Crystal	Space group	System	Method	Result
Ge1 S3 Sc6 Se2	No. 12	zirconium-for-scandium substitution (Zr_{Sc}) (site 2 of 2), 1 in 18	rev-vdW-DF2	density of states within about 0.4 eV of the Fermi level 0.457 states/eV per atom
Hf1 N5 Sc4	No. 71	-	r2SCAN+SOC	density of states within about 0.4 eV of the Fermi level 0.139 states/eV per atom
Ba4 Co1 Ga8 Ni3	No. 8	-	r2SCAN+rVV10	density of states within about 0.4 eV of the Fermi level 0.608 states/eV per atom
Al1 Ti3 Zn1	No. 15	silicon-for-aluminum substitution (Si_{Al}), 1 in 6	HISS	density of states within about 0.4 eV of the Fermi level 0.675 states/eV per atom
B1 Ca1 Ru1	No. 129	neutral ruthenium vacancy (V_{Ru}), 24-atom cell	PBEsol	density of states within about 0.4 eV of the Fermi level 0.580 states/eV per atom
fcc VH2	-	molybdenum-for-vanadium substitution (Mo_{V}), 1 in 16	TM	density of states within about 0.4 eV of the Fermi level 0.538 states/eV per atom
NiZnAs	F-43m	Mg substituting for Zn, 1 in 8	HSE06	density of states within about 0.4 eV of the Fermi level 0.344 states/eV per atom
Cu9 Mg2 Sc1	No. 12	-	PBEsol	density of states within about 0.4 eV of the Fermi level 0.478 states/eV per atom
Cr1 V2 W1	No. 44	-	r2SCAN	density of states within about 0.4 eV of the Fermi level 0.891 states/eV per atom; energy of mixing from V3W and Cr3W in the Immm structure -48.07 meV/atom
Al1 Ge3 La2 Pt4	No. 115	neutral platinum-on-germanium antisite defect (Pt_{Ge}) (4-fold site), 30-atom cell	r2SCAN+SOC	density of states within about 0.4 eV of the Fermi level 0.530 states/eV per atom
Al1 Co2 Mn1	No. 225	lead-for-manganese substitution (Pb_{Mn}), 1 in 8	r2SCAN	density of states within about 0.4 eV of the Fermi level 0.673 states/eV per atom; spin polarisation near the Fermi level 8.29 %; net spin moment of the cell 33.25 μB; largest spin moment on one atom 3.117 μB
Al4 As2 N1 P1	No. 25	sulfur-for-nitrogen substitution (S_{N}), 1 in 4	HSE06	density of states within about 0.4 eV of the Fermi level 0.081 states/eV per atom
Cu2 Hg1 Se1 Sn1 Te3	No. 8	bromine-for-selenium substitution (Br_{Se}), 1 in 4	LDA	density of states within about 0.4 eV of the Fermi level 0.204 states/eV per atom
Nb1 Se7 Te1 W3	No. 156	neutral tungsten vacancy (V_{W}) (site 2 of 3), 48-atom cell	r2SCAN+rVV10	density of states within about 0.4 eV of the Fermi level 0.307 states/eV per atom
Nb14 Pt1 Ru1	No. 65	-	r2SCAN	density of states within about 0.4 eV of the Fermi level 0.911 states/eV per atom
Pb3 Sb1 Zr5	No. 193	indium-for-lead substitution (In_{Pb}), 1 in 12	r2SCAN+SOC	density of states within about 0.4 eV of the Fermi level 0.504 states/eV per atom